DFT results

Within r2SCAN, TaNaN2 (R-3m, No. 166) is found to have a distance to the convex hull of 0.0 meV per atom, a cohesive energy of the solid of 5.77 eV per atom, a ρ of 8.10 g/cm^3 and a formation energy with SOC of -1.113 eV per atom. Within r2SCAN, PrPS (Pnma, No. 62) (at 600 kelvin) is found to have a cutoff frequency for 50% of the phonon heat transport in 100 nm grains of 71 1/cm and a cutoff frequency for 90% of the phonon heat transport in 100 nm grains of 150 1/cm. Within r2SCAN+rVV10, Cs3BP2 (C2/c, No. 15) is found to have an average frequency weighted by the Cs partial VDOS of 55 1/cm, an average frequency weighted by the B partial VDOS of 565 1/cm and an average frequency weighted by the P partial VDOS of 206 1/cm. Within r2SCAN+rVV10, Mg2TeS (I-42d, No. 122) (at 300 kelvin) is found to have a percentage ratio of third-order to harmonic forces under classical thermal sampling of 21, a percent 4-phonon contribution to τ⁻¹ of heat-carrying phonons of 10 and a tunnelling contribution as a percentage of thermal conductivity of 1. Within r2SCAN, SrTb2O4 (Pnma) (at 600 K) is found to have a median group velocity of heat-carrying phonons along the direction of lowest thermal conductivity of 2.1 km s⁻¹ and a median relaxation time of heat-carrying phonons along the lowest-κ direction of 7.2 ps. TiNa2O3 (C2/c, No. 15) was studied in HSE06, where its clamped-ion dielectric permittivity ε(∞) equals 2.91, its optical refractive index equals 1.71, its birefringence Δn equals 0.223, its reflectance in the transparent region below the gap equals 0.068 and its electronic contribution to the polarizability equals 7.38 Å³ per formula unit. Within r2SCAN, Ir2YSi2 (P4/nmm, No. 129) is found to have a mean force-constant self-term for Y of 97 N/m, a mean force-constant self-term for Ir of 240 N/m and a mean force-constant self-term for Si of 187 N/m. TiMnLa2O6 (P2_1/c, No. 14) was studied in r2SCAN+U, where its phonon free energy at 50 K equals 56 meV per atom, its phonon free energy at 100 K equals 54 meV per atom, its phonon free energy at 200 K equals 43 meV per atom, its phonon free energy at 298 K equals 24 meV per atom, its phonon free energy at 600 K equals -73 meV per atom and its phonon free energy at 1000 K equals -258 meV per atom.